Simulation summary

DFT (r2SCAN) gives CdGaSbS (R3m) (-1.6% biaxial strain in the (11-20) plane) an E_strained − E_unstrained of 5.167 meV per atom and a ⟨σ_∥⟩ (tension positive) of -1.782 GPa.